When interstitial P in 3C-SiC (F-43m) (with the pure elements as reservoirs) is calculated with HSE06 (remark: a lower state may be missing; an unsure finite-size correction; the guest may have taken a host atom's site; not checked against measurements), the defect formation energy at the valence band maximum (q = +5) is 3.68 eV.
When the reaction Mo(CO)5* + H2 → Mo(CO)4(H2)* + CO on Mo(CO)5* on a-SiO2 (4.1 OH/nm², formed via Mo(CO)6 → Mo(CO)5* + CO) (1.45 nm² periodic slab, gas held at 10 Pa) is calculated with transition-state theory on ωB97M-V//r2SCAN+rVV10 (remark: not checked against measurements; a higher saddle may lie on the way; an unconfirmed saddle; from a constrained structure, not a true saddle; one patch of a glass that a learned potential made; the slab has a lower form), the common logarithm of the forward reaction rate coefficient (per second, from the adsorbed state) at 250 °C is 0.7.
When the reaction [C2H3O2]* + MoCl5 → Cl* + [C2H3O2]MoCl4 at a full inhibitor layer of acetic acid (bound by AcOH + NH2* → C2H3O2* + NH3; 4.3 per nm²), less one molecule per cell, on amorphous Si3N4 with surface densities of 4.3 NH2 and 4.3 NH per nm² (1.16 nm² surface unit cell) is calculated with rev-vdW-DF2//r2SCAN+rVV10 (remark: not checked against measurements; its edge-sharing tetrahedra may be unusually reactive; its electronic state is in doubt; one patch of a glass that a learned potential made; the slab has a lower form), the reaction energy with the products still adsorbed, referenced to the separated reactants is -0.26 eV.
When Sn(NMe2)4 adsorbed on chlorinated monoclinic HfO2(-111), with 2.3 terminal Cl and 6.9 bridging Cl per nm² (molecular adsorption, coverage 0.76 nm⁻²) is calculated with r2SCAN+rVV10 (remark: not checked against measurements), the adsorption energy, negative when adsorption is favourable is -0.69 eV.
We ran PBE0-D3(BJ)//ωB97X-D3(BJ) on the gas-phase EI fragmentation SeBr(NH2) + e⁻ → [Se(NH2)]⁺ + Br + 2e⁻ (remark: not checked against measurements) and found that its minimum energy thermochemically required for the reaction at 0 K is 10.75 eV.
When gaseous MoOBr4 (10 Pa in a N2 background of 100 Pa) is calculated with unimolecular rate theory on CCSD(T)//PBE0-D3(BJ) (remark: the same calculation in ωB97M-V missed its lab check on main-group rates), the upper bound on the total one-step unimolecular decomposition rate constant, as log10(k/s⁻¹), at 100 °C is -2.1, the upper bound on the total one-step unimolecular decomposition rate constant, as log10(k/s⁻¹), at 200 °C is 0.9, the upper bound on the total one-step unimolecular decomposition rate constant, as log10(k/s⁻¹), at 300 °C is 2.7, the upper bound on the total one-step unimolecular decomposition rate constant, as log10(k/s⁻¹), at 400 °C is 3.8 and the T(k_tot,upper = 0.01 s⁻¹) for one-step unimolecular decomposition is 105 °C.
We ran r2SCAN+rVV10 on W(CO)6 adsorbed on hydroxylated wurtzite ZnO(10-10), with 3.0 terminal OH, 3.0 bridging OH and 3.0 H2O per nm² (molecular adsorption, coverage 0.75 nm⁻²) and found that its sum of the net atomic Bader charges over the adsorbate is -0.03 e and its shift in the local vacuum level above the surface upon adsorption is 0.05 eV.
We ran ωB97M-V//ωB97X-D3(BJ) on the gas-phase formation of Nb(CH3)2Cl3 and CH4 from Nb(CH3)3Cl2 and HCl by protonolysis and found that its κ_Eckart (highest TS, 100 °C) is 1.4, its κ_Eckart (highest TS, 200 °C) is 1.2, its κ_Eckart (highest TS, 300 °C) is 1.1 and its κ_Eckart (highest TS, 400 °C) is 1.1.
We ran r2SCAN+rVV10 on a freestanding anatase (I41/amd) TiO2 (001) slab with 4 cation layers (without adsorbed species) (remark: this method missed its lab check) and found that its interlayer relaxation between cation layers 1 and 2 relative to the bulk (numbered from the surface, averaged over both faces) is -2.8 % and its interlayer relaxation between cation layers 2 and 3 relative to the bulk (numbered from the surface, averaged over both faces) is 1.0 %.
When a Ga atom (bonded to 5 O; to 4 O without the defect; 3.78 Å from the defect) at an O vacancy (charge 0; the missing O was bonded to 1 Ga and 3 Zn; nearest metals Zn at 1.5 Å, Ga at 1.7 Å, Zn at 1.8 Å, Zn at 2.5 Å and Ga at 3.3 Å) in amorphous Ga-Zn oxide (Ga:Zn = 1:1) is calculated with LAK on r2SCAN geometries (remark: such values missed their lab check; a learned potential made the glass), the NQCC C_Q for Ga-71 is -26.6 MHz.
When gaseous HfMe(NMe2)⁺ (doublet, cation of: (dimethylamido)(methyl)hafnium) is calculated with ωB97X-D3(BJ), the hafnium–carbon distance (centre to ligand) is 2.149 Å, the Hf–N separation is 1.944 Å and the C-Hf-N bond angle is 108 deg.
When the etch step (*Si)SiCl3 + *Si-Cl → *Si-*Si + SiCl4(g), where the two that stay were already bonded before the step (SiCl4 leaving, with a neighbour's Cl; once the site has reacted with 2 HCl) on Si(100)-(2×1):Cl with one Cl on each dimer atom (surface unit cell of 1.18 nm²) is calculated with rev-vdW-DF2//r2SCAN+rVV10 (remark: not checked against measurements; includes the strain of a crowded layer), the reaction energy to the adsorbed products, before desorption is 0.63 eV.